Pb4Ge2S3Se3 (C2/m); HSE06; crystal density: 6.922 g/cm^3; average nearest-neighbor distance: 2.787 Å; cell parameter a: 18.27 Å; b lattice parameter: 4.122 Å; c-axis length: 8.563 Å; conventional-cell β: 103.5 deg
Pt5ZnAl2 (#65); LDA; D(E) averaged from about 0.2 eV below to about 0.2 eV above EF: 0.167 states/eV per atom
Y6BiO12 (#148), biaxial ε∥ = -1.5%, (11-20) plane; r2SCAN; D(E) averaged from about 0.4 eV below to about 0.4 eV above EF: 0.553 states/eV per atom; E(ε) − E(0): 4.889 meV atom⁻¹; mean in-plane stress σ∥ (positive = tensile): -3.851 GPa
KLiTe (#187); BLYP; calculated smallest valence-to-conduction band gap at the same k-point: 2.127 eV
BNbO4 (I41/amd); PBEsol; calculated Eg: 2.76 eV
Hf3Si3N8 (#166); MACE-MPA-0 (machine-learned potential); wavenumber of the lowest-lying optical phonon at the Brillouin zone centre (negative if imaginary): 93.76 cm-1
Hg5Se4Te (#160), uniaxial [0001] strain of +2.4%, laterally clamped; Stillinger-Weber (force field); E(ε) − E(0): 4.014 meV atom⁻¹; uniaxial tensile stress (negative in compression): 1.818 GPa
SrMgAg2Ga2 (#164); PBEsol; D(E) averaged from about 0.2 eV below to about 0.2 eV above EF: 0.411 states/eV per atom; Drude plasma energy ħω_p averaged over directions: 5.290 eV; Drude plasma frequency for light polarized in the basal plane: 6.148 eV; Drude plasma energy ħω_p along the c axis: 2.893 eV; (ρλ)_avg over directions: 13.87 10⁻¹⁶ Ω m²; ρ0λ within the basal plane: 10.77 10⁻¹⁶ Ω m²
Co3AlNi2 (P3m1); r2SCAN; net magnetic moment μ: 1.05 μB/atom
Cu4SiGeS6 (#8); PET-OMat-S (machine-learned potential); heat of formation: -0.39 eV per atom
K2TiH5 (#123), lattice parameters set to K2CrH5 values; r2SCAN; calculated Eg: 0.00 eV
Ba2PbF6 (#71), biaxial ε∥ = -0.8%, (010) plane; HSE06; cell parameter a: 4.302 Å; b lattice parameter: 6.165 Å; c-axis length: 12.86 Å; crystal density: 5.803 g/cm^3; average nearest-neighbor distance: 2.606 Å; d_min(Pb–first shell): 2.581 Å